Calculated properties

CuAgSnS2Se (No. 4); revTPSS (remark: doubtful: it includes the strain energy of another functional's geometry); ΔE_mix vs. Cmc21 Ag2SnS2Se and Cmc21 Cu2SnS2Se: -0.706 meV/atom